1. interstitial C at the Σ11 (113)[1-10] symmetric tilt grain boundary in fluorite NiSi2, one solute atom per 0.72 nm²: DFT (r2SCAN) (remark: not checked against measurements) Rice-Wang change in the work of separation per solute atom (negative if embrittling) (solute left where the cleavage finds it) 0.05 eV, change in the work of separation per area (solute left where the cleavage finds it) 0.01 J/m², free-surface segregation energy from an interstitial site in bulk NiSi2 (negative if bound) (solute left where the cleavage finds it) -2.11 eV
2. Mn at the coincidence boundary between Ru (0001) and WC-prototype TaN (0001) terminated by Ta, A = 1.01 nm² per solute, coincidence lattice of 16:13 surface meshes, azimuthal rotation 13.9°, TaN strained by 2.2% and 2.2%: DFT (r2SCAN) (remark: this method missed its lab check; an idealized interface, with no sites tried inside the TaN; the host has moments that may be an artifact; the conductor would break within itself first) Rice-Wang change in the work of separation per solute atom (negative if embrittling) (solute on the Ru fracture surface) -0.59 eV, change in the work of separation per area (solute on the Ru fracture surface) -0.09 J/m²
3. S at the Rh(111)/bcc Ta(110) coincidence interface, areal solute density 1/0.75 nm⁻², commensurate 6:5 surface cells, θ = 19.5°, ε(Ta) = -0.4%, -2.4%: RPBE (remark: the same calculation in r2SCAN missed its lab check; an idealized interface, with no sites tried inside the Ta; the conductor would break within itself first) Rice-Wang change in the work of separation per solute atom (negative if embrittling) (solute on the Ta fracture surface) -3.51 eV
4. tin substituting for aluminum at the Σ5 (310)[001] symmetric tilt grain boundary in θ-CuAl2, solute coverage of one atom per 0.91 nm²: RPBE (remark: not checked against measurements) Rice-Wang change in the work of separation per solute atom (negative if embrittling) (solute left where the cleavage finds it) -0.45 eV
5. substitutional W on Si sites at the (112)[1-10] symmetric tilt grain boundary of C11b-MoSi2, solute coverage of one atom per 0.82 nm²: DFT (PBEsol) (remark: not checked against measurements) Rice-Wang change in the work of separation per solute atom (negative if embrittling) (solute left where the cleavage finds it) 0.26 eV
6. Sn at the Σ5 (001) twist grain boundary in bcc Mo, one solute atom per 0.99 nm²: DFT (PBEsol) (remark: only its sign in r2SCAN was checked against measurements) Rice-Wang change in the work of separation per solute atom (negative if embrittling) (solute at its most stable site on either fracture surface) -2.00 eV
7. O at the (11-21)[1-100] symmetric tilt grain boundary in hcp Ru, one solute atom per 0.84 nm²: DFT (PBEsol) (remark: only its sign in r2SCAN was checked against measurements) Rice-Wang change in the work of separation per solute atom (negative if embrittling) (solute at its most stable site on either fracture surface) -3.88 eV
8. Te at the Σ5 (310)[001] symmetric tilt grain boundary in fcc Ag, one solute atom per 1.07 nm²: DFT (PBEsol) (remark: only its sign in r2SCAN was checked against measurements) Rice-Wang change in the work of separation per solute atom (negative if embrittling) (solute at its most stable site on either fracture surface) -1.05 eV
9. interstitial fluorine at the Σ3 (111)[1-10] symmetric tilt GB in IrAl (CsCl structure type), solute coverage of one atom per 0.62 nm²: DFT (PBEsol) (remark: not checked against measurements; the fracture surfaces are metastable) Rice-Wang change in the work of separation per solute atom (negative if embrittling) (solute at its most stable site on either fracture surface) -2.97 eV
10. Ru segregated at the Σ5 (310)[001] symmetric tilt grain boundary in fcc Cu, solute coverage of one atom per 0.81 nm²: DFT (r2SCAN) (remark: only its sign was checked against measurements) Rice-Wang change in the work of separation per solute atom (negative if embrittling) (solute left where the cleavage finds it) 0.90 eV, change in the work of separation per area (solute left where the cleavage finds it) 0.18 J/m²
11. Sb_Si at the CoSi2(111)/3C-SiC(111) coincidence interface with Si termination on both sides, A = 1.10 nm² per solute, coincidence lattice of 9:13 surface meshes, azimuthal rotation 13.9°, SiC strained by 1.5% and 1.5%: DFT (r2SCAN) (remark: this method missed its lab check; an idealized interface, with no sites tried inside the SiC) Rice-Wang change in the work of separation per solute atom (negative if embrittling) (solute on the CoSi2 fracture surface) -2.00 eV, change in the work of separation per area (solute on the CoSi2 fracture surface) -0.29 J/m²
12. P at the coincidence interface of Mo(001) with TiN(001), one solute atom per 0.79 nm², matched at 8:9 surface cells, rotated by 45°, TiN strained by -0.7% and -0.7%: DFT (PBEsol) (remark: the same calculation in r2SCAN missed its lab check; an idealized interface, with no sites tried inside the TiN) Rice-Wang change in the work of separation per solute atom (negative if embrittling) (solute on the Mo fracture surface) -0.79 eV